Computed values

BaSrZn2F8 in I-4 | r²SCAN | C11: 87.6 GPa | C12: 56.6 GPa | C13: 46.4 GPa | C33: 83.0 GPa | C44: 18.4 GPa | C66: 23.1 GPa
vanadium(III) oxyfluoride in P2_1 | r2SCAN+U and HSE06 | C46: -2.9 GPa
BaY6Si3B6O24F2 in P3m1 | r²SCAN | C11: 301 GPa | C12: 107 GPa | C13: 84.5 GPa | C33: 215 GPa | C44: 50.7 GPa | C14: -7.4 GPa
Al4SbAs3 in P-43m | r2SCAN+rVV10 and r2SCAN | C11: 108 GPa | C12: 52.7 GPa | C44: 52.6 GPa
Ba2YInTe5 in Cmc21 | r2SCAN+rVV10 and r2SCAN | C11: 70.0 GPa | C12: 18.3 GPa | C13: 27.0 GPa | C22: 46.2 GPa | C23: 22.5 GPa | C33: 48.3 GPa
monoclinic digallium triselenide | r²SCAN | C44: 21.5 GPa | C55: 21.1 GPa | C66: 25.2 GPa | C15: 7.6 GPa | C25: -8.4 GPa | C35: -3.2 GPa
Ga3AlN4 in Pm | r²SCAN | C44: 119 GPa | C55: 102 GPa | C66: 102 GPa | C15: 0.0 GPa | C25: 0.8 GPa | C35: -1.3 GPa
BaCu2(TeO3)2Cl2 in P2_1 | r2SCAN and HSE06 | C46: -0.3 GPa
BaSrCa2Sb2O in I4mm | r2SCAN+rVV10 and r2SCAN | C11: 93.6 GPa | C12: 33.6 GPa | C13: 23.7 GPa | C33: 73.4 GPa | C44: 24.7 GPa | C66: 53.6 GPa
AgCd2AlSe4 in I-42m | r2SCAN+rVV10 and r2SCAN | C11: 72.4 GPa | C12: 51.7 GPa | C13: 51.5 GPa | C33: 65.8 GPa | C44: 22.2 GPa | C66: 23.0 GPa
RbGeB3O7 in Pna21 | r²SCAN | C11: 66.0 GPa | C12: 19.9 GPa | C13: 17.8 GPa | C22: 38.7 GPa | C23: 14.6 GPa | C33: 124 GPa
Ca11Mn2N10 in Cm | r2SCAN and HSE06 | C46: -7.2 GPa
MnTi3V2(PO4)6 in R3 | r2SCAN+U and HSE06 | C15: -1.8 GPa
Y2Be2GeO7 in P-421m | r²SCAN | C11: 293 GPa | C12: 127 GPa | C13: 91.5 GPa | C33: 289 GPa | C44: 76.6 GPa | C66: 105 GPa
C4H5LiO6 in P21 | r2SCAN+rVV10 and r2SCAN | C44: 10.6 GPa | C55: 27.8 GPa | C66: 8.3 GPa | C15: -5.7 GPa | C25: -5.4 GPa | C35: 20.7 GPa
PbBAsO5 in P3_1 | r²SCAN | C15: 1.4 GPa
MgCrP2O7 in C2 | r2SCAN+U and HSE06 | C44: 95.5 GPa | C55: 76.0 GPa | C66: 47.5 GPa | C15: 16.5 GPa | C25: 30.3 GPa | C35: 40.9 GPa
BaCrSeO6 in C2 | r2SCAN and HSE06 | C46: -23.6 GPa
BaCa2WN4 in Pmn2_1 | r²SCAN | C11: 131 GPa | C12: 87.7 GPa | C13: 83.0 GPa | C22: 98.7 GPa | C23: 53.4 GPa | C33: 110 GPa
HgAl2S4 in I-4 | r²SCAN | C11: 62.5 GPa | C12: 29.8 GPa | C13: 36.8 GPa | C33: 63.2 GPa | C44: 33.1 GPa | C66: 31.3 GPa
hexagonal samarium orthophosphate | r²SCAN | C11: 185 GPa | C12: 65.4 GPa | C13: 62.9 GPa | C33: 260 GPa | C44: 47.2 GPa
TlSbP2Se6 in P2_1 | r2SCAN+rVV10 and r2SCAN | C46: 2.9 GPa
Cu2ZnSiSe3S in Cm | r²SCAN | C46: -0.6 GPa
Mg2HgCdSe4 in I-42m | r2SCAN+rVV10 and r2SCAN | C11: 64.6 GPa | C12: 47.0 GPa | C13: 46.3 GPa | C33: 60.5 GPa | C44: 22.3 GPa | C66: 22.5 GPa
TlNb2PS10 in Pc | r2SCAN+rVV10 and r2SCAN | C46: -0.4 GPa
Ca2ScGaS5 in Cmc2_1 | r²SCAN | C11: 136 GPa | C12: 29.7 GPa | C13: 26.4 GPa | C22: 85.1 GPa | C23: 46.6 GPa | C33: 73.0 GPa
InTa7O19 in P-6c2 | r²SCAN | C11: 301 GPa | C12: 262 GPa | C13: 94.4 GPa | C33: 376 GPa | C44: 51.7 GPa
MgMnGa2O6 in R3 | r2SCAN+U and HSE06 | C11: 368 GPa | C12: 155 GPa | C13: 120 GPa | C33: 338 GPa | C44: 97.5 GPa | C14: 14.5 GPa
Ba5Bi2O10 in Cc | r²SCAN | C44: 22.0 GPa | C55: 23.1 GPa | C66: 26.7 GPa | C15: -2.1 GPa | C25: -3.9 GPa | C35: 1.9 GPa
ZnBeS2 in Pna2_1 | r²SCAN | C44: 42.4 GPa | C55: 41.1 GPa | C66: 49.7 GPa
CrW2Se2S4 in R3m | PBEsol+U | C11: 120 GPa | C12: 1.2 GPa | C13: 4.1 GPa | C22: 107 GPa | C23: 3.5 GPa | C33: 19.0 GPa
CuMgInTe3 in Cm | r2SCAN+rVV10 and r2SCAN | C44: 21.6 GPa | C55: 19.1 GPa | C66: 12.2 GPa | C15: -2.4 GPa | C25: -5.5 GPa | C35: 7.9 GPa